Calculated properties

When the reaction Se-Se + HCl → Se-Cl + H-Se of one molecule with one Se-Se bond in GeSe2 in non-crystalline form (at one 2.4 Å bond picked for a low transition state, with the attacked Se bonded to 1 Ge and 1 Se, and the leaving Se to 1 Ge and 1 Se at an angle of 94° to the bond) is calculated with r2SCAN+rVV10 (remark: not checked against measurements; a learned potential made the glass), the E(pre-reaction complex) − E(empty glass) − E(free molecule) is 0.14 eV.
When the reaction Si-H + H2S → Si-SH + H2 of one molecule with one Si-H bond in amorphous hydrogenated silicon with 10 at.% hydrogen content (simulated as H12Si108) (at one 1.5 Å bond picked as typical, with the attacked Si bonded to 1 H and 3 Si, and the leaving H to 1 Si) is calculated with r2SCAN on r2SCAN+rVV10 geometries (remark: not checked against measurements; a learned potential made the glass; other bonds change too; some cells of the glass have a lower form), the E(pre-reaction complex) − E(empty glass) − E(free molecule) is 0.02 eV.
We ran rev-vdW-DF2 on r2SCAN+rVV10 geometries on the reaction Si-N + HBr → Si-Br + H-N of one molecule with one Si-N bond in Si4O5N2 in non-crystalline form (at one 1.73 Å bond picked as typical, with the attacked Si bonded to 2 O and 2 N, and the leaving N to 3 Si at angles of 123° and 125° to the bond) (remark: not checked against measurements; a learned potential made the glass) and found that its E(pre-reaction complex) − E(empty glass) − E(free molecule) is 0.93 eV.
We ran rev-vdW-DF2 on r2SCAN+rVV10 geometries on the reaction Ge-Ge + HCl → Ge-Cl + H-Ge of one molecule with one Ge-Ge bond in GeSe in non-crystalline form (at one 2.5 Å bond picked as typical, with the attacked Ge bonded to 3 Se and 1 Ge, and the leaving Ge to 4 Ge at angles of 82°, 107° and 112° to the bond) (remark: not checked against measurements; a learned potential made the glass) and found that its E(pre-reaction complex) − E(empty glass) − E(free molecule) is 0.59 eV.
We ran r2SCAN+rVV10 on the reaction P-O + HCl → P-Cl + H-O of one molecule with one P-O bond in BPSG with an atomic ratio B:P:Si = 3:2:14 (modeled as Si28B6P4O75) (at one 1.57 Å bond picked for a low transition state, with the attacked P bonded to 4 O, and the leaving O to 1 P and 1 Si at an angle of 151° to the bond) (remark: not checked against measurements; the glass is a bond-switching model) and found that its E(pre-reaction complex) − E(empty glass) − E(free molecule) is -0.51 eV.
When the reaction Al-O + H2 → Al-H + H-O of one molecule with one Al-O bond in Zr2Al2O7 in non-crystalline form (at one 1.81 Å bond picked for a low transition state, with the attacked Al bonded to 5 O, and the leaving O to 1 Al and 2 Zr at angles of 101° and 125° to the bond) is calculated with r2SCAN on r2SCAN+rVV10 geometries (remark: not checked against measurements; a learned potential made the glass; the search is unsure in glasses with a metal), the E(pre-reaction complex) − E(empty glass) − E(free molecule) is 0.70 eV.
We ran rev-vdW-DF2 on r2SCAN+rVV10 geometries on the reaction Si-O + H2 → Si-H + H-O of one molecule with one Si-O bond in La2Si2O7 in non-crystalline form (at one 1.63 Å bond picked as typical, with the attacked Si bonded to 4 O, and the leaving O to 1 Si and 2 La at angles of 103° and 134° to the bond) (remark: not checked against measurements; a learned potential made the glass; other bonds change too; the search is unsure in glasses with a metal) and found that its E(pre-reaction complex) − E(empty glass) − E(free molecule) is 0.47 eV.